Y2NS (P63/mmc) by PET-OMat-S (machine-learned potential) → B0 114 GPa
Nb-Cu-Ag compound NbCu2Ag (P4/mmm) by PBEsol → B0 156 GPa
Sc6AlSnC2 (Fm-3m) by PET-OMAD-S (machine-learned potential) → B0 101 GPa
Y-Sc-Zn-Ni compound YScZnNi (F-43m) by SevenNet-l3i5 (machine-learned potential) → B0 77 GPa
La2TeH4 (R-3m) by MACE-MPA-0 (machine-learned potential) → B0 60 GPa
lanthanum hafnium arsenide (LaHfAs2) (R-3m) by MACE-MPA-0 (machine-learned potential) → B0 90 GPa
Al6BAs7 (R3m) by PBEsol → B0 76 GPa
Y2GaAlC (P4/mmm) by PBEsol → B0 98 GPa